gas-phase reaction AlH2(CH3O) → AlH2 + CH3O; a collision-limit estimate on ωB97M-V//PBE0-D3(BJ) with Lindemann falloff (remark: not checked against measurements); log10 of an upper bound on the rate constant in s⁻¹ at 300 °C, in 100 Pa of N2 -26.2
gas-phase reaction Al(CH3CH(CH2)CH3)2(CH2CHCH2) → Al(CH3CH(CH2)CH3)(CH2CHCH2)(CH3CHCH2) + CH3; a collision-limit estimate on ωB97M-V//PBE0-D3(BJ) with Lindemann falloff (remark: not checked against measurements); log10 of an upper bound on the rate constant in s⁻¹ at 300 °C, in 100 Pa of N2 -10.1
gas-phase reaction Rh(acac)3 → Rh(acac)2 + acac, acac: acetylacetonate; a collision-limit estimate on ωB97M-V//PBE0-D3(BJ) with Lindemann falloff (remark: not checked against measurements); log10 of an upper bound on the rate constant in s⁻¹ at 300 °C, in 100 Pa of N2 -3.0
the gas-phase reaction AlFI2 → AlI2 + F; a collision-limit estimate on r2SCAN-D4//PBE0-D3(BJ) with Lindemann falloff (remark: not checked against measurements); log10 of an upper bound on the rate constant in s⁻¹ at 300 °C, in 100 Pa of N2 -41.0
the gas-phase reaction WOF2 → WOF + F; a collision-limit estimate on CCSD(T)//PBE0-D3(BJ) with Lindemann falloff (remark: not checked against measurements; the products need a change of spin); log10 of an upper bound on the rate constant in s⁻¹ at 300 °C, in 100 Pa of N2 -39.1
gas-phase reaction BH2N(C(CH3)(NCH3))(CH3) → CH3NC(CH3)NCH2 + BH3; transition-state theory on ωB97M-V//PBE0-D3(BJ) with Lindemann falloff (remark: this method missed its lab check on main-group rates; the saddle lies below the separated products); log10 of an upper bound on the rate constant in s⁻¹ at 300 °C, in 100 Pa of N2 -6.2
the gas-phase reaction Rh(CH2CHCHCH2)Cp → Rh(CH2CHCHCH2) + Cp; a collision-limit estimate on ωB97M(2)//PBE0-D3(BJ) with Lindemann falloff (remark: not checked against measurements; far from the other functionals); log10 of an upper bound on the rate constant in s⁻¹ at 300 °C, in 100 Pa of N2 -22.3
gas-phase reaction WOI2 → WI2 + O; a collision-limit estimate on ωB97M(2)//PBE0-D3(BJ) with Lindemann falloff (remark: not checked against measurements); log10 of an upper bound on the rate constant in s⁻¹ at 300 °C, in 100 Pa of N2 -53.6